Calculated properties

Pb-doped 4H-SiC (P6₃mc, 3.0×10²¹ cm⁻³, 6.25% of C sites substituted), periodic neutral dopants, site beside 4 Si (hexagonal), r2SCAN lattice of the undoped material, dopant site symmetry 3m | r2SCAN (remark: not checked against measurements; the structure may be peculiar to so small a cell; another form is close in energy, and other methods may prefer it) | mean nearest-neighbour distance of lead: 2.373 angstrom | smallest first-neighbour distance around lead: 2.321 angstrom | longest bond distance from Pb to its first coordination shell: 2.391 angstrom | Pb offset from the regular lattice position: 0.00 angstrom | mean NN distance dNN of the replaced atom (undoped host): 1.886 angstrom | average linear lattice strain if the cell were allowed to relax: 2.430 %